Calculated properties

PBEsol predicts that the (11-20) surface of Rh3Zn2Sb (P-3m1) (8.7 Å film) has a work function φ of 4.9 eV. r2SCAN gives a (110)-oriented surface of ZrNb3C2N2 (P4/mmm, No. 123) (6.7 Å thick film) a work function φ of 3.1 eV.